## CCHCC* dissociation into CHCC* and C* on Ru(0001)
RPBE//rev-vdW-DF2 results
remark: not checked against measurements
reaction energy for separately adsorbed reactants and products: -0.04 eV